formula & space group & functional & E$_{form}$ [eV atom⁻¹] & lab value \\
\hline
Ca$_{5}$Mn$_{4}$O$_{10}$ & C2, No. 5 & r²SCAN+U & -2.66 & - \\
sapphire (Al$_{2}$O$_{3}$) & - & r²SCAN+U & -3.40 & formation enthalpy = -1669.8 kJ/mol (α, 298 K) \\